compound	symmetry	method	result	experimental value
CsLiHfSe3	Cmcm	r²SCAN+rVV10	density 5.78 g/cm^3; ΔE vs. competing phases -1 meV atom⁻¹; energy of cohesion 4.44 eV atom⁻¹	-
CoTeSe	P213, #198	r²SCAN	density 7.62 g/cm^3; ΔE vs. competing phases 22 meV atom⁻¹; energy of cohesion 3.40 eV atom⁻¹; DOS at the Fermi level 0.31 per eV per atom	-
Pd2Sc23Ga7O48	P1	HSE06	density 4.56 g/cm^3	-
Ag16UHfTa14O48	R3	r²SCANh	density 9.25 g/cm^3; ΔE vs. competing phases 3 meV atom⁻¹	-
NiAs-type platinum monobismuthide	P63/mmc, #194	r²SCAN+rVV10	density 14.79 g/cm^3; ΔE vs. competing phases -55 meV atom⁻¹; energy of cohesion 4.60 eV atom⁻¹; DOS at the Fermi level 0.44 per eV per atom	-
TaSi2P2SeS	Pnma, #62	r²SCAN	density 4.49 g/cm^3; ΔE vs. competing phases 70 meV atom⁻¹; energy of cohesion 4.77 eV atom⁻¹	-
monoclinic As2Se3	P21/c	r²SCAN+D4	density 4.57 g/cm^3; ΔE vs. competing phases 18 meV atom⁻¹	density 4.85 g/cm³ (monoclinic, single crystal, 293 K)
In2Ba3N4	C2/c, #15	r²SCAN	density 6.38 g/cm^3; ΔE vs. competing phases 224 meV atom⁻¹; energy of cohesion 3.79 eV atom⁻¹	-
Hf3PbB5	R-3m	r²SCAN	density 11.64 g/cm^3; ΔE vs. competing phases 42 meV atom⁻¹; energy of cohesion 6.77 eV atom⁻¹; DOS at the Fermi level 0.22 per eV per atom	-
Al2C3N6	R-3c, #167	r²SCAN	density 2.47 g/cm^3; ΔE vs. competing phases 70 meV atom⁻¹; energy of cohesion 5.87 eV atom⁻¹	-
Sc6InGa	Fm-3m	r²SCAN	density 4.25 g/cm^3; ΔE vs. competing phases 45 meV atom⁻¹; energy of cohesion 4.03 eV atom⁻¹; DOS at the Fermi level 0.62 per eV per atom	-
SbAsTe3	C2/m, #12	r²SCAN+rVV10	density 6.12 g/cm^3; ΔE vs. competing phases 16 meV atom⁻¹; energy of cohesion 2.73 eV atom⁻¹	-
WSeS	P-6m2	r²SCAN	density 8.01 g/cm^3; ΔE vs. competing phases 14 meV atom⁻¹; energy of cohesion 5.23 eV atom⁻¹	-
Ga2CuLiO4	Pc, #7	r²SCAN	density 5.04 g/cm^3; ΔE vs. competing phases 99 meV atom⁻¹; energy of cohesion 4.55 eV atom⁻¹	-
Sn2Mn3Zr3Si	P-62m, #189	r²SCAN	density 6.89 g/cm^3; ΔE vs. competing phases 15 meV atom⁻¹; energy of cohesion 4.73 eV atom⁻¹; DOS at the Fermi level 0.46 per eV per atom	-
Y4SbAs3	Pm-3m, #221	r²SCAN+rVV10	density 5.65 g/cm^3; ΔE vs. competing phases 48 meV atom⁻¹; energy of cohesion 5.35 eV atom⁻¹; DOS at the Fermi level 0.08 per eV per atom	-
Pt2PdLa2Ba	Pnma, #62	r²SCAN+rVV10	density 9.64 g/cm^3; ΔE vs. competing phases 47 meV atom⁻¹; energy of cohesion 5.53 eV atom⁻¹; DOS at the Fermi level 0.60 per eV per atom	-
ZnGa3Ge2As3Te	P-3m1	r²SCAN	density 5.36 g/cm^3; ΔE vs. competing phases 93 meV atom⁻¹; energy of cohesion 3.16 eV atom⁻¹; DOS at the Fermi level 0.24 per eV per atom	-
AgFeSe2	Ibam	r²SCAN	density 5.67 g/cm^3; ΔE vs. competing phases -33 meV atom⁻¹; energy of cohesion 3.47 eV atom⁻¹	-
Sc2MnO4	Fd-3m, #227	r²SCAN+U	density 4.01 g/cm^3; ΔE vs. competing phases 0 meV atom⁻¹	-
AlHf2SbN2	P63/mmc	r²SCAN	density 10.84 g/cm^3; ΔE vs. competing phases 472 meV atom⁻¹; energy of cohesion 5.66 eV atom⁻¹; DOS at the Fermi level 0.31 per eV per atom	-
RbB4CN3	Cmcm, #63	r²SCAN	density 2.35 g/cm^3; ΔE vs. competing phases 1 meV atom⁻¹; energy of cohesion 6.29 eV atom⁻¹	-
TbNiP	P63/mmc	r²SCAN	density 8.16 g/cm^3; ΔE vs. competing phases -49 meV atom⁻¹; DOS at the Fermi level 0.48 per eV per atom	-
SnGa2MgP4	I-4, #82	r²SCAN	density 3.75 g/cm^3; energy of cohesion 3.47 eV atom⁻¹	-